Formula & System & Theory & Remark & Vertical charge transition level above the VBM of amorphous InGaZn$_{4}$O$_{7}$ (charge -1 → -2) [eV] & Lattice relaxation energy following the vertical -1 → -2 transition [eV] & Vertical charge transition level above the VBM of amorphous InGaZn$_{4}$O$_{7}$ (charge -2 → -1) [eV] & Lattice relaxation energy following the vertical -2 → -1 transition [eV] & Offset ΔQ of the potential energy minima in the configuration coordinate diagram, -1/-2 [amu^½ Å] \\
\hline
oxygen interstitial close to the amorphous HfO$_{2}$/amorphous InGaZn$_{4}$O$_{7}$ interface & z = 4.0 Å into a-InGaZn$_{4}$O$_{7}$ (z = 0 at interface 2), nearest bonded atoms 1 O at q = +2 and 4 Zn at q = -2 & HSE06 & one site in one model; a metastable level; this method missed its lab check; includes rebonding & 3.08 & 1.61 & 0.37 & 1.10 & 11.7 \\